Computed values

At the r2SCAN+rVV10 level, rhombohedral diyttrium tritelluride (R-3m) shows an exfoliation energy of 15.9 meV/Å².

According to r2SCAN meta-GGA, cubic InTcTi2 (Fm-3m) has a calculated band gap of 0.00 eV.

According to r2SCANh, monoclinic NbZrO3N (P21) has a formation energy of -2.83 eV per atom.

According to HSE06 hybrid DFT, orthorhombic TiSrLi2O4 (Ama2) has a calculated band gap of 6.10 eV.